Computed values

LuCuO2 [R-3m], (01-12) facet, top layer O, then LuCu, from the bulk band edges
functional: r²SCAN
ionisation energy: 4.88 eV

KB5O7(OH)2·H2O [P21/c], (100) surface, ending in H over O2H, from the bulk band edges
functional: HSE
electron affinity χ: 0.04 eV

zincblende gallium phosphide, S incorporated on the P sublattice adjacent to the H interstitial
functional: HSE
ε(0/2+) − E_v: 0.62 eV
E_c − ε(0/2+): 1.62 eV

monoclinic HfO2 [P21/c], In on Hf's site next to interstitial Li
functional: r²SCAN
association energy (energy cost of separating the pair) for (In(Hf)–Li(i))⁰ formed from In(Hf)¹⁻ + Li(i)¹⁺: 0.51 eV

La2SnS5 [Pbam], Al on Sn's site, in the growth that favours it most
functional: r2SCAN with HSE06 band edges
remark: further charges may be stable
defect formation energy at mid-gap: 0.94 eV

C20H12FeN8Pd [P-1], (001) facet, top layer C2N2, then FePd and, on the other side, top layer 2 H, then N
functional: r2SCAN+rVV10
mean surface energy γ: 0.36 J/m^2
mean direction-averaged surface stress (tensile positive): 0.1 N/m

Cu3TaTe4 [P-43m], I on Te's site, in the growth that favours it most
functional: r2SCAN+rVV10 with HSE06 band edges
remark: further charges may be stable
energy of formation for net charge +1 with the electron chemical potential at the VBM: 0.59 eV
energy of formation for net charge -1 with the electron chemical potential at the VBM: 3.71 eV

SbAs3Se6 [P21/m], Er incorporated on the Sb sublattice
functional: HSE
remark: 4f levels left out
ε(0/2+) − E_v: 0.24 eV
E_c − ε(0/2+): 0.71 eV

Zr2TiN [Immm], (011) surface, ending in half a plane of Ti over Zr
functional: r²SCAN
surface energy per unit area: 2.18 J/m^2

wurtz-stannite Cu2MgSiSe4
functional: r²SCAN
energy above the convex hull: 14 meV atom⁻¹
cohesive energy: 3.68 eV per atom
volumetric mass density: 4.68 g/cm³
observed: density 4.676 g/cm³ (orthorhombic, single crystal, calculated from X-ray cell)

LaBiCu2O2Se2 [P4mm], interstitial H, in the growth that favours it most
functional: r2SCAN with HSE06 band edges
energy of formation for net charge +1 with the electron chemical potential at the VBM: 0.65 eV
energy of formation for net charge 0 with the electron chemical potential at the VBM: 1.66 eV
energy of formation for net charge -1 with the electron chemical potential at the VBM: 3.08 eV

Au2(Se2O5)(SeO3)2 [C2/c]
functional: r²SCAN
minimum selenium–oxygen bond distance d_min: 1.63 Å
minimum gold–oxygen bond distance d_min: 1.98 Å

ZnBr2 [I41/acd]
functional: r2SCAN+rVV10 with HSE06 band edges
remark: only lower bounds
n-type Fermi-level limit below the conduction band edge: 0.38 eV

ZrSnSeS3 [Pmn21]
functional: r2SCAN+rVV10
energy above the convex hull: 79 meV atom⁻¹
cohesive energy: 4.62 eV per atom
volumetric mass density: 4.41 g/cm³
E_form (SOC): -1.057 eV per atom

Ca6Sb2AsP [P21/c], O incorporated on the Sb sublattice
functional: r2SCAN+rVV10 with HSE06 band edges
spectral width of the emission at T = 300 K (h⁺ capture, initial q = 0): 0.38 eV

wurtz-stannite Cu2MnSiSe4, (120) facet, top layer CuSe, then MnSe and Se, from the bulk band edges
functional: r²SCAN
ionisation energy: 5.05 eV

orthorhombic MgSiN2 [Pna21], (110) surface, ending in MgN over Mg
functional: r²SCAN
displacement of surface nitrogen atoms away from the middle of the slab: 0.11 Å
displacement of surface magnesium atoms away from the middle of the slab: 0.13 Å

Cs3Nb2Cl9 [P63/mmc], (0001) facet, top layer Cs, then 3 Cl, from the bulk band edges
functional: HSE
ionisation energy: 4.58 eV

MgPSeS2 [C2/m], As incorporated on the S sublattice
functional: HSE
remark: further charges may be stable
ε(1+/3+) − E_v: 0.37 eV
E_c − ε(1+/3+): 3.08 eV
ε(0/1+) − E_v: 0.71 eV
E_c − ε(0/1+): 2.74 eV
ε(1-/0) − E_v: 1.69 eV
E_c − ε(1-/0): 1.76 eV

Cu2BS3 [Cc], (110) facet, top layer Cu, then S and Cu
functional: r²SCAN
WF: 5.56 eV

RhSbO4 [I41md], (101) surface, ending in Sb over O, from the bulk band edges
functional: HSE
ionisation energy: 4.95 eV

Mg3Te2Se [Cc], (001) facet, top layer 2 Mg, then Te2Se and, on the other side, top layer Mg, then Te2Se
functional: r2SCAN+rVV10
mean surface energy γ: 0.75 J/m^2
mean direction-averaged surface stress (tensile positive): 0.2 N/m

CuGa2AsS2 [I-4m2], Mg incorporated on the Ga sublattice, in the growth limit that most favours this defect
functional: r2SCAN with HSE06 band edges
defect formation energy at mid-gap: 0.80 eV

Na2BeGeO4 [P21/c], (10-2) facet, top layer Na, then O
functional: r²SCAN
displacement of surface sodium atoms away from the middle of the slab: -0.15 Å